We ran transition-state theory on r2SCAN+rVV10 (no better than guessing on published processes) on the initial uptake of tetrakis(dimethylamido)zirconium after the inhibitor acetic acid (100 Pa; a layer with a one-molecule gap in each cell wherever it stays) on clean Cu(111) surface versus an a-SiO2 surface with 4.1 OH groups per nm² (precursor pressure of 10 Pa) (remark: this method missed its lab check on sticking probabilities; first steps on ideal surfaces, not a film's selectivity; one patch of a glass that a learned potential made; the limits are for a further step that takes 1 s or no time; the slab has a lower form; this approach missed its lab check on selectivity; uptake on Cu(111) is rough; uptake on SiO2 is rough) and found that its lower limit of log10 of the uptake-rate ratio Cu(111)/SiO2 at 150 °C is -3.1, its lower limit of log10 of the uptake-rate ratio Cu(111)/SiO2 at 250 °C is -3.1, its log10(uptake rate on Cu(111) / uptake rate on SiO2) at 150 °C, upper limit is -0.9 and its log10(uptake rate on Cu(111) / uptake rate on SiO2) at 250 °C, upper limit is -1.5.